DFT results

Calculations on polar orthorhombic (Pca21) HfO2 with Y on 6.25% of the cation sites and compensating vacancies on 1.56% of the O sites (clamped to the polar phase's (111) plane at 0% biaxial strain, in its own lowest orientation, one quasi-random Hf30Y2O63 cell) with r2SCAN+rVV10 yield an effective coordination number (ECN) of Y of 6.4, an average bond length of Y of 2.255 Å, an effective coordination number (ECN) of Hf of 6.7, an average bond length of Hf of 2.130 Å, an effective coordination number (ECN) of O of 3.4 and an average bond length of O of 2.133 Å.